Calculated properties

| Formula | Space group | Case | Theory | Remark | Result |
|---|---|---|---|---|---|
| Cs2GeCl5I | I4mm | +1.5% biaxial strain in the (110) plane, other dimensions held | HISS | - | calculated electronic band gap 2.64 eV |
| Nb2Mo2CN2 | Imm2 | - | r2SCAN+SOC | - | E$_{f}$ -0.62 eV per atom |
| Cu$_{3}$Si | P6$_{3}$/mmc | - | HSE06 | - | calculated electronic band gap 0.00 eV |
| AlSc$_{2}$Y$_{2}$N$_{5}$ | R3m | uniaxial strain ∥ [1$\bar{1}$00]: +1% | r²SCAN | without LO-TO splitting | maximum zone-center phonon frequency (no LO-TO splitting) 663 cm-1 |
| Hf3ZrO8 | Pm | - | HSE06 | doubtful: it includes the strain energy of another functional's geometry | alloy formation enthalpy from the Pnma parent compounds HfO$_{2}$ and ZrO$_{2}$ 0.559 meV per atom |
| TiMoPd | P4/nmm | - | HSE06 | - | E$_{f}$ -0.49 eV per atom |
| Ta4Ni3 | P6/mmm | - | PBEsol | - | elastic stiffness constant C$_{33}$ 455.3 GPa; elastic stiffness constant C$_{44}$ 95.13 GPa; isotropic Poisson ratio (VRH) 0.269; longitudinal wave velocity of the polycrystalline aggregate 5.164 km/s; polycrystalline transverse sound velocity 2.905 km/s; Debye temperature (elastic) 396.0 K |
| GaMn$_{2}$AgSe$_{4}$ | I$\bar{4}$2m | - | AM05 | not the ground state | largest single-site spin moment (m$_{max}$) 4.283 μ_B |
| SnCu$_{2}$BeTe$_{4}$ | I$\bar{4}$2m | - | MS1 | - | E$_{f}$ -0.20 eV per atom |
| Sc2SbAsO6 | R3m | -0.8% biaxial strain in the (10-10) plane | LDA | - | volume per atom 13.8 Å3/atom |
| AgAl$_{2}$Sc$_{3}$Se$_{8}$ | R3m | - | PBEsol | - | polycrystalline transverse sound velocity 2.107 km/s; Debye temperature (elastic) 247.4 K |
| RhIrBaO$_{6}$ | P312 | - | PBEsol | - | density of electronic states g(E) within roughly 0.2 eV on either side of the Fermi level 0.661 states/eV per atom |